Simulation summary

Cu in Fm-3m, cubic, monocrystalline with (110) top facet, current flow in the plane of that facet and normal to [1-10], zero surface specularity; r2SCAN + a Boltzmann size-effect model (remark: not checked against measurements); 295 K resistivity of a square nanowire, 5 nm × 5 nm cross-section 16.2 uOhm cm; 295 K resistivity of a square nanowire, 10 nm × 10 nm cross-section 8.94 uOhm cm; 295 K resistivity of a square nanowire, 20 nm × 20 nm cross-section 5.25 uOhm cm
H2 adsorbed on Mo(110) precovered with 1.1 C6H6 per nm², 1.75 nm² cell; r2SCAN+rVV10//rev-vdW-DF2 (remark: the same calculation in rev-vdW-DF2 missed its lab check on clean surfaces); adsorption energy, with more negative values meaning stronger binding -0.48 eV
reaction Ru(CH2CHCHCH2)(PhEt)* → Ru(CH2CHCCH2)(PhEt)* + H* on Ru(10-15), PhEt: ethylbenzene; RPBE//rev-vdW-DF2 (remark: this method puts whole depositions too far uphill); ΔE_rxn (species adsorbed separately) -1.02 eV
β1-NiZn in P4/mmm, tetragonal, structure optimized with r2SCAN; PBEsol + Boltzmann transport with a constant relaxation time (remark: the same calculation in r2SCAN missed its lab check on Hall coefficients for a constant mean free path; so anisotropic that a polycrystal's value can lie far from the mean); initial slope dρ_H/dB of the ordinary Hall resistivity for B ∥ a at 295 K (negative if electron-like) -0.126 ×10⁻¹⁰ m³/C; low-field ordinary RH (295 K, H ∥ c) 1.22 ×10⁻¹⁰ m³/C; ordinary ⟨RH⟩ (295 K, B → 0, orientation average) 0.322 ×10⁻¹⁰ m³/C
bare (0001) surface of α-Al2O3, C atom (in CH3Zn; bonded to 3 H and Zn) of reacted ZnMe2 (split into CH3Zn (on O) and CH3 (on Al)), at a coverage of 0.73/nm²; r2SCAN+rVV10 (remark: other products may be lower); C–H bond length 1.09 angstrom; C–Zn bond length 1.92 angstrom; Δz above the uppermost heavy atom of the adsorbate-free surface 3.2 angstrom
single Cu adatom on Rh(111) covered by one pseudomorphic Ir layer; transition-state theory on PBEsol (remark: not checked against measurements; the added element's arrangement is assumed); k_hop per path along the easiest direction (T = 25 °C) 5.5e+09 s⁻¹; k_hop per path along the easiest direction (T = 100 °C) 1.8e+10 s⁻¹; k_hop per path along the easiest direction (T = 250 °C) 7.2e+10 s⁻¹
sinoite (Si2N2O), H interstitial defect, most stable geometry for each charge state; HSE06 (remark: not checked against measurements); (1+/1−) thermodynamic transition level above the valence band edge 3.80 eV; shift per unit pressure of the (+1/-1) defect level measured from the valence band edge, ET − EV 25 meV/GPa; pressure coefficient of the energy separation from the (+1/-1) level up to the CBM 32 meV/GPa
boron–manganese neutral-atom pair in isolation, lowest state found, V(r)/(Z_1Z_2e²/4πε_0r); scalar-relativistic r2SCAN (remark: not checked against measurements); screening function of the repulsive pair potential at 0.8 Å 0.0226; screening function of the repulsive pair potential at 0.9 Å 0.0146; screening function of the repulsive pair potential at 1 Å 0.00905; screening function of the repulsive pair potential at 1.1 Å 0.00539; screening function of the repulsive pair potential at 1.2 Å 0.00290; screening function of the repulsive pair potential at 1.3 Å 0.00120
substrate-free Hf0.5Zr0.5O2 film 6 cation layers thick, cut parallel to the (101) plane of the tetragonal P42/nmc crystal, indexed on a 3.6 × 3.6 × 5.2 Å cell, Hf and Zr in alternate planes, bare, doped with 1 Sr for Hf and 1 O vacancy per 45 Å² cell, dopants in the outermost cation layer; r2SCAN on r2SCAN+rVV10 geometries (remark: the same calculation in r2SCAN+rVV10 missed its lab check; the doped film is only metastable; the doped film is only metastable with the dopants in the middle); segregation energy from the film's middle (negative if favorable) -3.253 eV per Sr
TiSi2 in Fddd, interstitial H, with a the shortest axis and c the longest; RPBE + defect scattering theory (remark: not checked against measurements); isotropic average of the dilute-limit defect resistivity per at.% 1.15 μΩ cm per at.%
gas-phase reaction CH3CH2OH + Si(O)(OSiH3)3 → CH3CHOH + Si(OH)(OSiH3)3, second reactant: a molecular model of a non-bridging oxygen, which is an Si-O radical; surface modeled: silica; PBE0-D3(BJ)//ωB97X-D3(BJ) (remark: not checked against measurements); ΔH_rxn at 298 K -117.5 kJ/mol
wurtzite GaN in P63mc, hexagonal, pair made of a F substitutional on N and a F substitutional on N, most stable geometry for each charge state; DD-r2SCAN (remark: the pair may not be bound; not checked against measurements); lowest eigenvalue of the elastic dipole tensor in charge state +4, with the Fermi level at the VBM (positive for lattice expansion) 10.5 eV; median eigenvalue of Pij for q = +4 and EF = Ev (positive = lattice expansion) 24.1 eV; maximum eigenvalue of the elastic dipole tensor Pij for q = +4 and EF = E_VBM (positive = expansive) 25.7 eV